First-principles data

Calculations on the reaction Ni* + 2 Hacnac(g) → Ni vacancy holding 2 H + Ni(acnac)2(g) (acnac = 4-iminopent-2-en-2-olate) at a top Ni atom (originally bonded to 5 O) on clean (100) surface of NiO (A = 1.38 nm² per surface cell) with ωB97M-V//r2SCAN+rVV10 (remark: r2SCAN+rVV10 missed its lab check on which materials etch) yield an overall energy of reaction per atom etched of 0.09 eV.

Calculations on the reaction Zn* + 2 F* + HNMe2(g) → Zn vacancy + ZnF(NMe2)(g) + HF(g) at a top Zn atom (originally bonded to 5 F) on ZnF2(110) (1.65 nm² cell) with HSE06-D3(BJ)//r2SCAN+rVV10 (remark: r2SCAN+rVV10 missed its lab check on which materials etch) yield an overall energy of reaction per atom etched of 4.14 eV.

With HSE06-D3(BJ)//r2SCAN+rVV10, we obtain for the reaction Ga* + 3 F* + 3 HCl(g) → GaCl3(g) + 3 HF(g) at the added Ga atom (originally bonded to 6 F) on GaF$_{3}$(01-12) + 1 GaF$_{3}$ unit (A = 2.01 nm² per surface cell) (remark: r2SCAN+rVV10 missed its lab check on which materials etch) an overall energy of reaction per atom etched of 1.14 eV.

With rev-vdW-DF2//r2SCAN+rVV10, we obtain for the reaction Zr* + 4 F* + 2 HCOOH(g) → Zr vacancy + ZrF2(HCOO)2(g) + 2 HF(g) at a top Zr atom (originally bonded to already come out onto the surface, 6.4 Å from its site, and has 6 F) on fluorinated monoclinic ZrO$_{2}$(-111) surface at a F coverage of 18.0 nm⁻² (1.33 nm² cell of a rebuilt version of the surface) (remark: r2SCAN+rVV10 missed its lab check on which materials etch; the surface has many rebuilt forms, and lower ones may exist; the surface is metastable, as it has a lower form) an overall energy of reaction per atom etched of 2.54 eV.

Calculations on the reaction Al* + 3 F* + 3 Sn(acac)2(g) → Al vacancy + Al(acac)3(g) + 3 SnF(acac)(g) at a top Al atom (originally bonded to 4 F and 2 O) on amorphous-state AlOF (1.39 nm² cell of a rebuilt version of the surface) with r2SCAN+rVV10 (remark: this method missed its lab check on which materials etch; one site of one small amorphous model) yield an overall energy of reaction per atom etched of 3.69 eV.

With ωB97M-V//r2SCAN+rVV10, we obtain for the etch reaction 1/2 Al2O3(s) + 3 CF3COOH(g) → Al(CF3COO)3(g) + 1.5 H2O(g) of Al$_{2}$O$_{3}$ (bulk) (space group R-3c) (remark: only r2SCAN+rVV10 has a lab check's verdict) an overall energy of reaction per atom etched of 0.93 eV.

Calculations on the reaction La* + 3 F* + 3 Zn(C2H5)2(g) → La vacancy + La(C2H5)3(g) + 3 ZnF(C2H5)(g) at a top La atom (originally bonded to 9 F) on (0001) LaF$_{3}$ (A = 1.33 nm² per surface cell) with rev-vdW-DF2//r2SCAN+rVV10 (remark: r2SCAN+rVV10 missed its lab check on which materials etch) yield an overall energy of reaction per atom etched of 9.78 eV.

With ωB97M-V//r2SCAN+rVV10, we obtain for the reaction Ti* + 4 Hacac(g) → Ti vacancy holding 4 H + Ti(acac)4(g) at a top Ti atom (originally bonded to 5 O) on pristine rutile TiO$_{2}$(110) (A = 1.15 nm² per surface cell) (remark: r2SCAN+rVV10 missed its lab check on which materials etch; sensitive to the slab's thickness) an overall energy of reaction per atom etched of -1.15 eV.

Calculations on the reaction Ru* + 3 Hacac(g) → Ru(acac)3(g) + 1.5 H2(g) at the added Ru atom (originally bonded to 3 Ru) on (0001) surface of ruthenium with one adatom (A = 1.57 nm² per surface cell) with rev-vdW-DF2//r2SCAN+rVV10 (remark: not checked against measurements; its electronic state is in doubt) yield an overall energy of reaction per atom etched of -0.57 eV.

With ωB97M-V//r2SCAN+rVV10, we obtain for the reaction Hf* + 4 F* + HCl(g) → Hf vacancy + HfF3Cl(g) + HF(g) at a top Hf atom (originally bonded to 5 F and 1 O) on F-covered amorphous HfO$_{2}$ (6.7 F atoms/nm²) (A = 1.19 nm² per surface cell) (remark: r2SCAN+rVV10 missed its lab check on which materials etch; one patch of a glass that a learned potential made; the surface is metastable, as it has a lower form) an overall energy of reaction per atom etched of 4.67 eV.

Calculations on the etch reaction ZrF4(s) + Hdmae(g) → ZrF3(dmae)(g) + HF(g) (dmae = 2-dimethylaminoethoxide) of ZrF$_{4}$ (bulk) (space group C2/c) with r2SCAN+rVV10 yield an overall energy of reaction per atom etched of 2.30 eV.

With rev-vdW-DF2//r2SCAN+rVV10, we obtain for the reaction In* + 3 F* + HBr(g) → In vacancy + InF2Br(g) + HF(g) at a top In atom (originally bonded to 3 O and 3 F) on F-covered bixbyite In$_{2}$O$_{3}$(111) with 3.4 F atoms per nm² (A = 1.78 nm² per surface cell) (remark: r2SCAN+rVV10 missed its lab check on which materials etch) an overall energy of reaction per atom etched of 4.68 eV.